DFT results

Calculations on half-Heusler BiPtCe with r²SCAN yield an energy of the ZrBeSi-type phase relative to this phase of 139 meV per atom.
With r²SCAN, we obtain for half-Heusler CoVSb an energy of the ZrBeSi-type phase relative to this phase of 143 meV per atom.
With r²SCAN, we obtain for cubic InCuZr (space group F-43m) an energy of the ZrBeSi-type phase relative to this phase of 49 meV per atom.